Calculated properties

- hexagonal ZnTe in #186, biaxial ε∥ = +1.2%, (0001) plane: LDA energy relative to the unstrained cell 2.740 meV/atom, mean in-plane stress, positive in tension 1.368 GPa
- InGa3N4 in P-43m, +1% uniaxial strain along [110]: r²SCAN energy relative to the unstrained cell 0.910 meV/atom, uniaxial stress, positive in tension 2.410 GPa
- TiSi3C4 in #25, biaxial ε∥ = +1%, (001) plane: r²SCAN+D3(BJ)-ATM energy relative to the unstrained cell 2.378 meV/atom, mean in-plane stress, positive in tension 3.449 GPa
- IrIn2 in #12, biaxial ε∥ = +3%, (001) plane: MACE-MPA-0 (machine-learned potential) energy relative to the unstrained cell 11.34 meV/atom, mean in-plane stress, positive in tension 2.766 GPa